DFT results

metathesis reaction AlH(CH$_3$)$_2$ + AlI$_3$ → AlH(CH$_3$)I + Al(CH$_3$)I$_2$ in the gas phase by ωB97X-D3(BJ) -> r_Al–I (new bond in product 1) 2.46 angstrom, first-product Mayer bond order for the newly created Al–I bond 1.16, first product's Hirshfeld charge on aluminum 0.49 e, length of the newly formed Al–C bond in the second product 1.93 angstrom, Mayer bond order of the second product's new aluminum–carbon bond 1.14, Hirshfeld atomic charge of Al in the second reaction product 0.44 e
post-reactive complex for MoO$_2$I$_2$ + Al(CH$_3$)$_3$ → MoO$_2$(CH$_3$)I + Al(CH$_3$)$_2$I (ligand exchange, gas phase), 2S+1 = 1 by ωB97X-D3(BJ) -> Al–I separation for the bond created by the reaction 2.70 angstrom, Al-I MBO (bond formed on reaction) 0.43